Q: What does r2SCAN + a Boltzmann size-effect model give for cubic Laves phase Al₂La [Fd3̄m, cubic] (monocrystalline with (001) top facet, current flow in the plane of that facet and normal to [110], zero surface specularity) (remark: not checked against measurements; its bulk resistivity comes from a calculation that missed its lab check)?
A: The line resistivity at 295 K (5 nm CD, aspect ratio 1) is 83.9 μΩ cm, the line resistivity at 295 K (10 nm CD, aspect ratio 1) is 67.1 μΩ cm and the line resistivity at 295 K (20 nm CD, aspect ratio 1) is 58.9 μΩ cm.

Q: What does PBE0-D3(BJ) give for gaseous [BH2(NMe2)]2?
A: The B-H bond length (central atom to ligand) is 1.207 Å, the B-N bond length (central atom to ligand) is 1.597 Å, the partial charge on the central B from IAO population analysis is -0.10 e, the QTAIM atomic charge q(B) at the central atom is 1.97 e and the M–M distance, where M is the central atom is 2.175 Å.

Task: estimate the r2SCAN+rVV10 result for ZrO₂:Ti (Pca2₁, Ti on 6.25% of cation sites) ((001) growth plane, -2% biaxial strain, disorder represented by a single quasi-random Zr₃₀Ti₂O₆₄ supercell) (remark: not checked against measurements).
Answer: average low-frequency dielectric constant at constant strain 25.1, κ along the surface normal of the film (static, fixed strain) 27.7, tr(ε∞)/3 5.19, clamped static relative permittivity along a (long axis) 21.5, static dielectric tensor component ε22 at constant strain 26.2 and κ along the polar axis c (static, fixed strain) 27.7

Q: What does r2SCAN-D4//ωB97X-D3(BJ) give for the electron-impact fragmentation of IrO₂I₂ gas into the cation IrOI₂⁺ and the atomic anion O⁻ (remark: not checked against measurements; a ground state's spin is unsure)?
A: The thermodynamic threshold (T = 0 K) is 10.95 eV.

Task: estimate the PBEsol ΔSCF on HSE06 geometries result for a Si atom (bonded to 1 O at 1.65 Å and 3 Si at 2.32 to 2.41 Å; 4.0 Å from the defect's centre; 2.7 Å into the Si from the interface) at a regular Si-Si bond with added H (charge -1; 1.6 Å into the Si from the interface) in a stack of SiO2 on Si(001) (model 2) (remark: atoms' shifts narrowly missed their lab check; one small model of the interface; the frozen core made Si's shifts 12% too large in test molecules).
Answer: Si 2p BE shift (zero at the mean line inside defect-free Si) 0.35 eV, Si 2p ΔBE (initial-state part, ref. mean BE inside the Si without the defect) 0.09 eV and Si 2p final-state shift, referenced to the mean peak position in the interior of the pristine Si 0.26 eV

Task: estimate the RPBE ΔSCF on r2SCAN+rVV10 geometries result for a surface Rh atom (bonded to 9 Rh, and to C of the adsorbate; 0.1 Å above the adsorbate-free surface's top heavy atom; one of 3 alike) beside intact adsorbed CO on bare (111)-oriented rhodium surface (adsorbed at an areal density of 1.01/nm²).
Answer: Rh 3d5/2 binding energy (referenced to the Fermi level, calibrated to one measured line) 306.88 eV and EB(Rh 3d5/2) − EB(substrate Rh 3d5/2) -0.34 eV

Task: estimate the r2SCAN result for an O atom (bonded to 3 Ga; 2.40 Å from the defect) at an O vacancy holding two H (charge +2; as one H on metal and a hydroxyl; the missing O was bonded to 4 Ga; nearest metals Ga at 1.8 Å, Ga at 2.0 Å, Ga at 2.2 Å, Ga at 2.2 Å and Ga at 3.3 Å) in amorphous indium-gallium oxide (1:2 In:Ga) (remark: such values missed their lab check; a learned potential made the glass).
Answer: C_Q(¹⁷O) 4.99 MHz and quadrupolar asymmetry parameter ηQ 0.51

Q: What does r2SCAN give for interstitial O at the coincidence interface of NiAl(110) with O-terminated α-quartz SiO2(0001) (energetically preferred interstitial site, solute coverage of one atom per 1.74 nm², surface unit cells matched 15:8, relative rotation 30°, 2.9% and 0.8% strain on SiO₂) (remark: not checked against measurements; an idealized interface, with no sites tried inside the SiO2; the partner has distorted)?
A: The segregation energy from the NiAl lattice interior, interstitial reference site (negative = stable segregation) is -3.33 eV.